First-principles data

| Compound | Case | Functional | Bond length from Cd to the ligand's sulfuryl O [Å] | Shortest bond length from Cd to water [Å] | Longest bond length from Cd to water [Å] |
|---|---|---|---|---|---|
| aqueous [Cd(SO4)2(H2O)4]²⁻ | octahedral, singlet, ligand bound by 2 sulfuryl O; ligand, in any protonation state: sulfate | B3LYP-D4/C-PCM with no outer waters | 2.291 | 2.357 | 2.362 |